First-principles data

PBE predicts that Ga$_{2}$AlN$_{3}$ (R3, #146) (-1.2% biaxial strain in the (0001) plane) has a strain energy of 4.386 meV atom⁻¹ and an average in-plane stress (σ$_{xx}$ + σ$_{yy}$)/2 (tensile > 0) of -5.240 GPa.
MACE-MPA-0 (machine-learned potential) gives TiWTe8 (P422) (-2.4% biaxial strain in the (001) plane) a strain energy of 11.20 meV atom⁻¹ and an average in-plane stress (σ$_{xx}$ + σ$_{yy}$)/2 (tensile > 0) of -2.693 GPa.
PBEsol predicts that Pb2HfTiO6 (Pmm2) (+2% uniaxial strain along [010]) has a strain energy of 3.285 meV atom⁻¹ and a uniaxial stress (tension positive) of 4.099 GPa.
PET-OMat-S (machine-learned potential) gives ordered Sn$_{0.4}$Ge$_{0.6}$ (R-3m, #166) (-0.8% biaxial strain in the (0001) plane) a strain energy of 1.263 meV atom⁻¹ and an average in-plane stress (σ$_{xx}$ + σ$_{yy}$)/2 (tensile > 0) of -0.891 GPa.